DFT results

| Crystal | Symmetry | Case | Method | Remark | Result |
|---|---|---|---|---|---|
| MgCd2O3 | Cmc21 | (310) surface, ending in O over MgCd2O2 | r²SCAN | - | surface energy 1.1 J m⁻² |
| SbAsTeSe₂ | R3m | Co_As, in the growth that favours it most | r2SCAN+rVV10 with HSE06 band edges | - | defect formation energy ΔHD,q (q = 0, EF = EV) 1.18 eV; defect formation energy ΔHD,q (q = -1, EF = EV) 1.36 eV |
| KCa4(BO3)3 | Ama2 | interstitial H, in the growth that favours it most | r2SCAN with HSE06 band edges | - | defect formation energy ΔHD,q (q = +1, EF = EV) -1.89 eV; defect formation energy ΔHD,q (q = -1, EF = EV) 5.63 eV |
| LiGaSi2O6 | C2/c | Nd on Li's site | r2SCAN with HSE06 band edges | further charges may be stable; The perfect crystal gains by a distortion that a defect or a carrier set off in another calculation, so it is probably unstable at 0 K, and these numbers are for the undistorted form | number of unpaired non-4f electrons (q = +2) 0.00; number of unpaired non-4f electrons (q = +1) 1 |